Simulation summary

Y2Rh [Pnma]; DFT-r2SCAN; main component Vzz of the EFG tensor at Rh 5.81 ×10²¹ V/m²; Rh quadrupolar asymmetry parameter ηQ 0.51
Pt2Hf [Cmcm]; DFT-r2SCAN; elastic stiffness C44 35.2 GPa; elastic stiffness C55 76.9 GPa; elastic stiffness C66 78.4 GPa
C7H4CdN4O3 [P21/c]; r²SCAN+rVV10; ΔEf -0.4 eV per atom
ZnAu2Sr [Pnma]; DFT-r2SCAN; volume per atom 22 Å^3/atom
CuF (copper(I) fluoride) [I41/amd]; DFT-r2SCAN; main component Vzz of the EFG tensor at Cu -3.64 ×10²¹ V/m²; Cu quadrupolar asymmetry parameter ηQ 0.96; absolute value of the nuclear quadrupole coupling constant of copper 19.4 MHz; highest-frequency Cu NQR line 11.1 MHz; main component Vzz of the EFG tensor at F -10.3 ×10²¹ V/m²; F quadrupolar asymmetry parameter ηQ 0.20
ZnNi2Mg [P4/mmm]; DFT-r2SCAN; CIE 1976 lightness 80; redness (a*) 0.00; b* coordinate in CIELAB colour space 17; colour coordinate C* (CIELAB) 17
TlPbO5As [C2/c]; DFT-r2SCAN; average Bader charge of Tl 1.70 e; average Bader charge of Pb 1.51 e; average Bader charge of As 2.78 e; average Bader charge of O -1.20 e
FeTa [Pm-3m]; r²SCAN + SOC; orbital moment of Ta for a-axis magnetisation -0.010 μ_B; orbital moment of Fe for a-axis magnetisation 0.044 μ_B
ScPt2 [C2/m]; DFT-r2SCAN; ε′(633 nm) 3.7; Im(ε) at 633 nm 22
LiNa3P2O7 [C2221]; DFT-r2SCAN; hydrostatic pressure coefficient of the energy gap 105 meV/GPa; calculated slope of Eg versus the natural logarithm of volume -5.55 eV; calculated derivative of the smallest direct gap with respect to ln V -5.78 eV; bulk modulus 53.1 GPa
BaScSe2 [R-3m]; r²SCAN+rVV10; absolute value of the nuclear quadrupole coupling constant of scandium 0.466 MHz; highest-frequency Sc NQR line 0.100 MHz; main component Vzz of the EFG tensor at Se -1.62 ×10²¹ V/m²; Se quadrupolar asymmetry parameter ηQ 0.00
Th2YCs3Se6 [C2/m]; r²SCAN+rVV10; density of electronic states at εF 0.51 per eV per atom
C6H2Cl3OTl [C2/c]; r²SCAN+rVV10; calculated direct gap Eg^dir 2.81 eV; calculated Eg (with SOC) 2.53 eV
K2Ni2HfSe4 [P-1]; DFT-HSE06; largest sphere-integrated Ni moment magnitude 0.94 μ_B
ZnAu8Mg2 [Immm]; DFT-r2SCAN; CIE 1976 lightness 90; redness (a*) 1; b* coordinate in CIELAB colour space 9; colour coordinate C* (CIELAB) 9
C13H20ClN3O2 [P-1]; r²SCAN+rVV10; nearest-neighbour H–N distance 1.01 Å; nearest-neighbour C–H distance 1.08 Å; nearest-neighbour C–O distance 1.23 Å; nearest-neighbour C–N distance 1.32 Å; distance between nearest carbon atoms 1.38 Å; nearest-neighbour H–Cl distance 2.12 Å
PtBaP [P-6m2]; DFT-r2SCAN; ε2 at 3 eV excluding the intraband (Drude) term 3.5; ε2 at 5 eV excluding the intraband (Drude) term 5.6
MgLi6Br2Cl6 [Fm-3m]; DFT-r2SCAN; distance to the convex hull 12 meV atom⁻¹; cohesive energy 3.43 eV per atom; mass density 2.52 g/cm³
Mo2YGe2C [P4/mmm]; DFT-r2SCAN; spectral reflectance R(λ) at 450 nm 45 %; spectral reflectance R(λ) at 550 nm 52 %; spectral reflectance R(λ) at 633 nm 55 %; spectral reflectance R(λ) at 650 nm 54 %
HgMgI2 [R-3m]; r²SCAN+rVV10; ΔEf -0.8 eV per atom
InY4 [C2/m]; DFT-r2SCAN; bare plasma frequency ωpl 1.77 eV; Fermi velocity vF (rms) 2.20 ×10⁵ m/s; ρλ 37.4 ×10⁻¹⁶ Ω m²; lowest plasma frequency ωp 1.48 eV; plasma frequency along the direction where it is highest 1.94 eV; product of resistivity and electron mean free path along the most favourable axis 31.2 ×10⁻¹⁶ Ω m²
RhRuMnZr [F-43m]; DFT-r2SCAN (remark: metallic, and in good metals electrons carry most of the heat); B/G 2.55; longitudinal sound velocity 5.49 km/s; shear sound velocity 2.79 km/s; average sound velocity 3.12 km/s; Debye temperature θD 371 K; minimum lattice contribution to the thermal conductivity 0.98 W/(m K)
SnKCsI4 [I4mm]; r²SCAN+rVV10; nearest-neighbour Sn–I distance 3.05 Å; nearest-neighbour K–I distance 3.50 Å; nearest-neighbour Cs–I distance 3.66 Å
Cs2ThI5Cl [I4mm]; r²SCAN + SOC; valence-band spin splitting Δv 0.00 meV; VB spin-splitting coefficient α 0.12 eV Å; CB spin splitting 0.00 meV